According to DFT-PBEsol, the (1 0 0) surface plane of ZrScS in P4/nmm, No. 129 (3.6 Å thin film) has a surface formation energy of 1.5 J/m2.
According to PET-MAD-S 1.6 (machine-learned potential), the (11-20) surface plane of TaCaN2 in R-3m, No. 166 (9.4 Å thin film) has a surface formation energy of 1.9 J/m2.